Crystal & Space group & System & Method & Remark & Result & measured \\
\hline
Ni5PtB6 & Cm & - & DFT (r2SCAN) & - & a-axis length 4.854 Å; b 8.405 Å; cell parameter along the c axis 5.645 Å; density ρ 8.328 g/cc; avg. NN distance r$_{NN}$ 1.911 Å; conventional-cell β 106.6 deg & - \\
orthorhombic lanthanum zirconium scandium germanide La$_2$ZrScGe$_2$ & Immm, no. 71 & under 2 GPa & DFT (r2SCAN) & - & a-axis length 4.300 Å; b 4.318 Å; cell parameter along the c axis 16.17 Å; density ρ 6.188 g/cc; avg. NN distance r$_{NN}$ 2.988 Å; minimum distance from Ge to its nearest neighbors 2.884 Å & - \\
orthorhombic gadolinium cobalt germanide GdCoGe$_3$ & Fmm2, no. 42 & - & DFT (PBEsol) & - & a-axis length 5.964 Å; b 5.967 Å; cell parameter along the c axis 9.700 Å; density ρ 8.352 g/cc; avg. NN distance r$_{NN}$ 2.421 Å; average Ge nearest-neighbor distance 2.275 Å & - \\
wurtzite AlN & P6$_3$mc, no. 186 & - & DFT (r2SCAN) & - & a-axis length 3.107 Å; cell parameter along the c axis 4.979 Å; density ρ 3.271 g/cc; avg. NN distance r$_{NN}$ 1.888 Å; average distance from N to its 4 nearest neighbors 1.891 Å & a = 3.111, c = 4.98 Å, density 3.26 g/cm³ (wurtzite, 300 K) \\
SnPtS4 & P-3m1 & +1.5% uniaxial strain along [1-100] & r²SCAN+D3(BJ) & - & a-axis length 3.635 Å; cell parameter along the c axis 11.06 Å; density ρ 5.852 g/cc; avg. NN distance r$_{NN}$ 2.476 Å; minimum distance from Pt to its nearest neighbors 2.400 Å; first-shell Pt bond distance (max.) 2.411 Å & - \\
tetragonal Cs$_2$ZrBr$_5$I & I4mm, no. 107 & - & hybrid DFT (HSE06) & - & a-axis length 8.007 Å; cell parameter along the c axis 11.31 Å; density ρ 4.046 g/cc; avg. NN distance r$_{NN}$ 2.959 Å & - \\
monoclinic lanthanum yttrium tantalum oxide LaYTa$_2$O$_8$ & P2, no. 3 & ε$_{biax}$ = +2.4% in the (001) plane & DFT (r2SCAN) & - & a-axis length 5.338 Å; b 5.738 Å; cell parameter along the c axis 5.305 Å; density ρ 7.381 g/cc; avg. NN distance r$_{NN}$ 1.996 Å; minimum distance from Ta to its nearest neighbors 1.877 Å & - \\
cubic Mg$_6$GeO$_8$ & Fm$\bar{3}$m, no. 225 & under 6 GPa & DFT (r2SCAN) & - & a-axis length 8.271 Å; density ρ 4.067 g/cc; avg. NN distance r$_{NN}$ 1.989 Å; minimum distance from O to its nearest neighbors 1.900 Å; first-shell O bond distance (max.) 2.075 Å; relative volume variation -3.541 % & - \\
monoclinic Ag$_2$Sc$_2$S$_3$Se & C2, no. 5 & ε$_{biax}$ = -2% in the (001) plane & DFT (r2SCAN) & - & a-axis length 12.81 Å; b 5.744 Å; cell parameter along the c axis 5.982 Å; density ρ 4.036 g/cc; avg. NN distance r$_{NN}$ 2.480 Å; minimum distance from Se to its nearest neighbors 2.561 Å & - \\
Ba2LaRuO6 & R-3 & - & hybrid DFT (HSE06) & not the ground state & a-axis length 6.061 Å; cell parameter along the c axis 14.64 Å; density ρ 6.532 g/cc; avg. NN distance r$_{NN}$ 2.153 Å; minimum distance from Ba to its nearest neighbors 2.769 Å; first-shell Ba bond distance (max.) 3.069 Å & - \\
monoclinic H$_2$HgF$_4$ & C2/m, no. 12 & under 6 GPa & HSE06+D3 & - & a-axis length 9.365 Å; density ρ 6.542 g/cc & - \\
tetragonal indium aluminum phosphide InAl$_2$P$_3$ & I$\bar{4}$m2, no. 119 & uniaxially strained by +2% along [001] & DFT (r2SCAN) & - & a-axis length 3.940 Å; cell parameter along the c axis 17.19 Å; density ρ 3.258 g/cc; avg. NN distance r$_{NN}$ 2.409 Å; minimum distance from P to its nearest neighbors 2.381 Å; first-shell P bond distance (max.) 2.535 Å & - \\
tetragonal lanthanum tantalum oxide LaTaO$_4$ & I4$_1$/a, no. 88 & ε$_{biax}$ = +1.2% in the (001) plane & hybrid DFT (HSE06) & - & a-axis length 5.468 Å; cell parameter along the c axis 11.49 Å; density ρ 7.422 g/cc; avg. NN distance r$_{NN}$ 1.974 Å; minimum distance from Ta to its nearest neighbors 1.868 Å; first-shell Ta bond distance (max.) 1.868 Å & - \\
In6P2As3Sb & Pmm2 & - & DFT (r2SCAN) & - & a-axis length 4.319 Å; b 13.01 Å; cell parameter along the c axis 6.105 Å; density ρ 5.312 g/cc; avg. NN distance r$_{NN}$ 2.613 Å & - \\
orthorhombic tungsten molybdenum carbide WMoC$_2$ & Pmm2, no. 25 & - & DFT (r2SCAN) & - & a-axis length 2.828 Å; b 2.911 Å; cell parameter along the c axis 5.043 Å; density ρ 12.15 g/cc; avg. NN distance r$_{NN}$ 2.192 Å & - \\
hexagonal Ti-In-Al compound Ti$_3$In$_3$Al$_2$ & P$\bar{6}$2m, no. 189 & - & DFT (r2SCAN) & - & a-axis length 7.424 Å; cell parameter along the c axis 3.096 Å; density ρ 6.091 g/cc; avg. NN distance r$_{NN}$ 2.792 Å & - \\